First-principles data

Ge incorporated on the Ga sublattice adjacent to Fe incorporated on the Ga sublattice in wurtzite gallium mononitride (space group P63mc, No. 186) (charge +1, spin 5/2, about Cs symmetry, nucleus: N with 3 Ga at 1.94 to 1.95 Å and 1 Fe at 1.95 Å, 1.95 Å from the atom with the most spin, mean of 2 alike) was studied in r2SCAN on HSE06 geometries (remark: in a test radical the isotropic part was over 25% off the all-electron value), where its ¹⁴N Fermi contact hyperfine constant equals 6.11 MHz and its axial part b of the ¹⁴N hyperfine interaction (A∥ = a_iso + 2b) equals 1.06 MHz. Rh incorporated on the Si sublattice in beta-trisilicon tetranitride (charge -2, spin 3/2, about Cs symmetry, nucleus: N with 2 Si at 1.64 Å and 1 Rh at 2.04 Å, 2.04 Å from the atom with the most spin, mean of 2 alike) was studied in HSE06, where its ¹⁴N Fermi contact hyperfine constant equals 5.85 MHz, its axial part b of the ¹⁴N hyperfine interaction (A∥ = a_iso + 2b) equals 1.38 MHz, its ¹⁴N nuclear quadrupole coupling constant equals -1.44 MHz, its asymmetry of the EFG tensor equals 0.16, its Voronoi atomic spin population ρ equals 0.133 electrons and its PAW-sphere s spin population of the atom equals 0.007 electrons. Within PBEsol on HSE06 geometries, Zr incorporated on the Al sublattice adjacent to Zn incorporated on the Al sublattice in wurtzite aluminium nitride (charge -1, spin 1/2, about Cs symmetry, nucleus: N with 3 Al at 1.86 to 1.87 Å and 1 Zr at 2.26 Å, 2.26 Å from the atom with the most spin) is found to have a ¹⁴N Fermi contact hyperfine constant of -2.70 MHz, an axial part b of the ¹⁴N hyperfine interaction (A∥ = a_iso + 2b) of 1.29 MHz, a ¹⁴N nuclear quadrupole coupling constant of 0.26 MHz and a Voronoi atomic spin population ρ of 0.051 electrons. Within r2SCAN on HSE06 geometries, Y incorporated on the Zr sublattice adjacent to N incorporated on the O sublattice in monoclinic zirconium(IV) oxide (charge -1, spin 1/2, on the O site with 4 Zr at a mean 2.21 Å, about C1 symmetry, nucleus: N with 3 Zr at 2.17 to 2.25 Å and 1 Y at 2.46 Å, part of the defect and with the most spin) (remark: this charge is never the stable one; in a test radical the isotropic part was over 25% off the all-electron value) is found to have a ¹⁴N Fermi contact hyperfine constant of 39.4 MHz and an axial part b of the ¹⁴N hyperfine interaction (A∥ = a_iso + 2b) of 35.9 MHz. Within PBEsol on HSE06 geometries, O on N's site next to a vacancy of B in BN (space group F-43m) (charge 0, spin 1, about C3v symmetry, nucleus: N with 3 B at 1.51 to 1.52 Å, with the most spin, mean of 3 alike) is found to have a ¹⁴N Fermi contact hyperfine constant of 18.8 MHz, an axial part b of the ¹⁴N hyperfine interaction (A∥ = a_iso + 2b) of 12.4 MHz, a ¹⁴N nuclear quadrupole coupling constant of 1.13 MHz and a Voronoi atomic spin population ρ of 0.478 electrons.